{"compound": "Pd3Pt3BeSb2", "space_group": "P-62m", "method": "DFT-LDA", "density [g/cm³]": 13.99, "energy above competing phases [meV/atom]": 37, "states at Fermi level [per eV per atom]": 0.25}
{"compound": "NaSiSe2", "space_group": "P2/c", "method": "r2SCAN+rVV10", "density [g/cm³]": 3.43, "energy above competing phases [meV/atom]": 11, "cohesive energy [eV/atom]": 3.69}
{"compound": "ScSnS2Br", "space_group": "Pnma", "method": "r2SCAN+rVV10", "density [g/cm³]": 4.16, "energy above competing phases [meV/atom]": -12, "cohesive energy [eV/atom]": 4.55}
{"compound": "Sc3Te3Se", "space_group": "I4132", "method": "r2SCAN+rVV10", "density [g/cm³]": 5.38, "energy above competing phases [meV/atom]": 37, "cohesive energy [eV/atom]": 4.81, "states at Fermi level [per eV per atom]": 0.47}
{"compound": "Bi2O2Se", "space_group": "I4/mmm", "method": "r2SCAN+D4", "density [g/cm³]": 9.55, "energy above competing phases [meV/atom]": -61}
{"compound": "CaNi5Pt42", "space_group": "P-3m1", "method": "r2SCAN meta-GGA", "density [g/cm³]": 19.58, "energy above competing phases [meV/atom]": 19, "cohesive energy [eV/atom]": 5.60, "states at Fermi level [per eV per atom]": 1.20}
{"compound": "NaZr6Al6C9Sb2", "space_group": "P-3m1", "method": "r2SCAN+rVV10", "density [g/cm³]": 5.36, "energy above competing phases [meV/atom]": 34, "cohesive energy [eV/atom]": 6.25, "states at Fermi level [per eV per atom]": 0.25}
{"compound": "Ca8La8CuFe8Ta7O48", "space_group": "P1", "method": "r2SCAN+U", "density [g/cm³]": 6.64, "energy above competing phases [meV/atom]": 33}
{"compound": "PtAuSe4", "space_group": "P2/m", "method": "r2SCAN+D4", "density [g/cm³]": 9.05, "energy above competing phases [meV/atom]": 38, "states at Fermi level [per eV per atom]": 0.44}
{"compound": "Be2Sc2Al4O11", "space_group": "C2/c", "method": "r2SCAN meta-GGA", "density [g/cm³]": 3.65, "cohesive energy [eV/atom]": 6.46}
{"compound": "Y7N3Te6", "space_group": "P-31m", "method": "r2SCAN+rVV10", "density [g/cm³]": 5.88, "energy above competing phases [meV/atom]": 298, "cohesive energy [eV/atom]": 5.26, "states at Fermi level [per eV per atom]": 0.19}
{"compound": "NaNbSb", "space_group": "P4/nmm", "method": "r2SCAN+rVV10", "density [g/cm³]": 5.61, "energy above competing phases [meV/atom]": 121, "cohesive energy [eV/atom]": 3.91, "states at Fermi level [per eV per atom]": 0.60}
{"compound": "BaY2O2", "space_group": "I4/mmm", "method": "r2SCAN+rVV10", "density [g/cm³]": 4.01, "energy above competing phases [meV/atom]": 85, "cohesive energy [eV/atom]": 5.85, "states at Fermi level [per eV per atom]": 0.49}
{"compound": "ScSnTe2", "space_group": "R-3m", "method": "r2SCAN meta-GGA", "density [g/cm³]": 5.75, "energy above competing phases [meV/atom]": 282, "cohesive energy [eV/atom]": 3.64, "states at Fermi level [per eV per atom]": 0.58}
{"compound": "Ti3S4", "space_group": "P-3m1", "method": "r2SCAN+rVV10", "density [g/cm³]": 3.80, "energy above competing phases [meV/atom]": 90, "cohesive energy [eV/atom]": 5.45, "states at Fermi level [per eV per atom]": 0.28, "observed": "Ti3S4 (phase not stated): density 3.75 g/cm³"}
{"compound": "YBiO3", "space_group": "Pnma", "method": "r2SCAN meta-GGA", "density [g/cm³]": 7.63, "energy above competing phases [meV/atom]": 53, "cohesive energy [eV/atom]": 5.53}
{"compound": "Pb4BiMg2Nb3O20", "space_group": "Amm2", "method": "r2SCAN meta-GGA", "density [g/cm³]": 7.30, "energy above competing phases [meV/atom]": 83, "cohesive energy [eV/atom]": 4.94, "states at Fermi level [per eV per atom]": 0.10}
{"compound": "Ba4NiO5", "space_group": "I4/m", "system": "no spin", "method": "r2SCAN meta-GGA", "density [g/cm³]": 6.20, "cohesive energy [eV/atom]": 4.83}
{"compound": "BAsO3", "space_group": "R3", "method": "r2SCAN+rVV10", "density [g/cm³]": 3.33, "cohesive energy [eV/atom]": 5.44}
{"compound": "BaHf(BO3)2", "space_group": "R-3", "method": "r2SCAN meta-GGA", "density [g/cm³]": 5.53, "energy above competing phases [meV/atom]": -34, "cohesive energy [eV/atom]": 6.99}
{"compound": "Ga2V4O9", "space_group": "P-3c1", "method": "r2SCAN meta-GGA", "density [g/cm³]": 5.43, "energy above competing phases [meV/atom]": 20, "cohesive energy [eV/atom]": 5.75}
{"compound": "CsCl-type BaS", "method": "r2SCAN meta-GGA", "density [g/cm³]": 4.99, "energy above competing phases [meV/atom]": 190, "cohesive energy [eV/atom]": 4.73, "observed": "BaS (Fm-3m): cohesive energy 218 kcal/mol; BaS (cubic, Fm-3m): density 4.3 g/cm³ (293 K)"}
{"compound": "Mo7Se8", "space_group": "P-1", "method": "r2SCAN meta-GGA", "density [g/cm³]": 6.85, "energy above competing phases [meV/atom]": 50, "cohesive energy [eV/atom]": 4.52, "states at Fermi level [per eV per atom]": 0.24}
{"compound": "Sr23CePoTe7O48", "space_group": "P-1", "method": "r2SCANh", "density [g/cm³]": 5.60}
{"compound": "Li8Cd4InSn2SbTe16", "space_group": "Pm", "method": "r2SCAN+rVV10", "density [g/cm³]": 4.81, "energy above competing phases [meV/atom]": 41, "cohesive energy [eV/atom]": 2.82}
{"compound": "Re2Au7Al2Si2", "space_group": "I4/mmm", "method": "r2SCAN meta-GGA", "density [g/cm³]": 15.18, "energy above competing phases [meV/atom]": 9, "cohesive energy [eV/atom]": 4.53, "states at Fermi level [per eV per atom]": 0.20}
{"compound": "Hf8W2Mo3Re10Zn", "space_group": "C2/m", "method": "DFT (PBEsol)", "density [g/cm³]": 16.30, "energy above competing phases [meV/atom]": 8, "states at Fermi level [per eV per atom]": 0.66}
{"compound": "Mn2Co", "space_group": "I4/mmm", "method": "r2SCAN meta-GGA", "density [g/cm³]": 7.43, "energy above competing phases [meV/atom]": -81, "cohesive energy [eV/atom]": 3.94, "states at Fermi level [per eV per atom]": 0.15}
{"compound": "Ti13S14", "space_group": "Pm", "method": "r2SCAN meta-GGA", "density [g/cm³]": 4.26, "energy above competing phases [meV/atom]": 37, "cohesive energy [eV/atom]": 5.40, "states at Fermi level [per eV per atom]": 0.21}
{"compound": "Li2TiTaAl4", "space_group": "P4/mmm", "method": "DFT (PBEsol)", "density [g/cm³]": 4.80, "energy above competing phases [meV/atom]": 54, "states at Fermi level [per eV per atom]": 0.24}
{"compound": "SrZr2CN2", "space_group": "P-3m1", "method": "r2SCAN meta-GGA", "density [g/cm³]": 6.10, "energy above competing phases [meV/atom]": 33, "cohesive energy [eV/atom]": 6.41, "states at Fermi level [per eV per atom]": 0.09}
{"compound": "OsIr2", "space_group": "I4/mmm", "method": "r2SCAN+rVV10", "density [g/cm³]": 22.67, "energy above competing phases [meV/atom]": -4, "cohesive energy [eV/atom]": 7.93, "states at Fermi level [per eV per atom]": 0.74}